DFT results

HSE06-D3//r2SCAN+rVV10 gives CH₂F₂ adsorption on OH- and H-covered Si(100)-2×1, one OH and one H per dimer, all OH on the same side of the row (coverage 0.85 per nm², intact) (remark: not checked against measurements) an adsorption energy (negative if bound) of -0.26 eV.
RPBE//rev-vdW-DF2 predicts that Rh(Me-amd)(CO)2 adsorbed on Al/Rh-terminated RhAl(110) (Me-amd: N,N'-dimethylacetamidinate) (remark: the same calculation in rev-vdW-DF2 missed its lab check) has an adsorption energy (negative if bound) of -1.01 eV and a formation energy (against Rh(s), CH4(g), NH3(g), H2O(g) and H2(g)) of 8.81 eV.
r2SCAN+rVV10//rev-vdW-DF2 gives SiCl₂* on Si-precovered Mo(110), 14.3 Si nm⁻² (1.12 nm² cell) (remark: the same calculation in rev-vdW-DF2 missed its lab check on clean surfaces; the surface itself rearranges; the layer rearranges into a higher form than its reference, and a lower one may exist) an adsorption energy (negative if bound) of -2.20 eV and a change in adsorption energy from the clean surface (positive if weaker) of 1.27 eV.
rev-vdW-DF2 gives C₂H₄ on Ir(111) with 3.9 preadsorbed CH₃C per nm² (1.03 nm² cell) (remark: this method missed its lab check on clean surfaces) an adsorption energy (negative if bound) of -1.14 eV and a change in adsorption energy from the clean surface (positive if weaker) of 0.25 eV.
r2SCAN+rVV10 predicts that P(NMe2)3 adsorbed on α-cristobalite SiO2(101) with 4.9 single silanols per nm² (coverage 0.61 per nm², intact) (remark: this method missed its lab check) has an adsorption energy (negative if bound) of -0.99 eV.
rev-vdW-DF2 predicts that Al(CH3CH(CH2)CH3)2F adsorbed on Al-terminated Al3Ta(110) (remark: this method missed its lab check) has an adsorption energy (negative if bound) of -1.92 eV and a formation energy (against Al(s), CH4(g), HF(g) and H2(g)) of 1.87 eV.
rev-vdW-DF2//r2SCAN+rVV10 gives N₂H₄ precursor or reactant on an unpassivated α-Al₂O₃(0001) surface (coverage 0.73 per nm², intact) an adsorption energy (negative if bound) of -1.86 eV.
r2SCAN+rVV10//rev-vdW-DF2 gives the adsorbed Si(CH₃)₃(OC(CH₃)(CHC(CH₃)(O))) species on the (0001) facet of Co (remark: the same calculation in rev-vdW-DF2 missed its lab check) an adsorption energy (negative if bound) of -2.29 eV and a formation energy (against CH4(g), H2O(g), SiH4(g) and H2(g)) of 4.16 eV.
optB88-vdW//rev-vdW-DF2 gives O₂(ads) on Ru(10-11) (remark: the same calculation in rev-vdW-DF2 missed its lab check; some starts fell apart, so it may be short-lived) an adsorption energy (negative if bound) of -2.47 eV and a formation energy (against H2O(g) and H2(g)) of 2.30 eV.
rev-vdW-DF2 predicts that Cu(hfac)2 adsorbed on Al-terminated θ-CuAl2(001) precovered with 2.7 C2H5 per nm² (1.83 nm² cell, hfac: hexafluoroacetylacetonate) (remark: this method missed its lab check on clean surfaces; the surface itself rearranges; it may split as it lands) has an adsorption energy (negative if bound) of -5.74 eV.
rev-vdW-DF2//r2SCAN+rVV10 gives iPrOH adsorbed on bare monoclinic HfO2(-111) (coverage 0.76 per nm², intact) an adsorption energy (negative if bound) of -1.47 eV.
r2SCAN+rVV10 gives CF₄ on clean Cu₂O(111) (coverage 0.81 per nm², intact) (remark: not checked against measurements; the surface is metastable, as it has a lower form) an adsorption energy (negative if bound) of -0.28 eV.
RPBE-D3//r2SCAN+rVV10 gives Mo(CO)₆/Ge(100)-p(2×2), clean surface with buckled dimers (coverage 0.78 per nm², intact) (remark: the same calculation in r2SCAN+rVV10 missed its lab check; at best metastable, as a reacted form is lower in r2SCAN+rVV10) an adsorption energy (negative if bound) of -0.45 eV.
ωB97M-V//r2SCAN+rVV10 predicts that HOAc on a clean AlN(10-10) surface (coverage 1.08 per nm², intact) (remark: not checked against measurements; at best metastable, as a reacted form is lower in r2SCAN+rVV10) has an adsorption energy (negative if bound) of -2.34 eV.
RPBE-D3//r2SCAN+rVV10 predicts that SiH₄ on 4H-polytype SiC(0001) whose top Si atoms each carry one H (coverage 1.02 per nm², intact) (remark: not checked against measurements) has an adsorption energy (negative if bound) of -0.15 eV.
RPBE//rev-vdW-DF2 gives AlClI2 adsorbed on Al/Sc-terminated Al3Sc(111) (remark: the same calculation in rev-vdW-DF2 missed its lab check) an adsorption energy (negative if bound) of -1.16 eV and a formation energy (against Al(s), HCl(g), HI(g) and H2(g)) of -3.90 eV.